Computed values

monoclinic Ag2CdSeSnTe3 [Cm, #8] by r2SCAN meta-GGA → density 5.824 g/cm³, mean distance to the nearest neighbour 2.690 Å, lattice constant a 8.922 Å, lattice constant b 9.033 Å, lattice constant c 7.796 Å, β of the conventional cell 124.4 °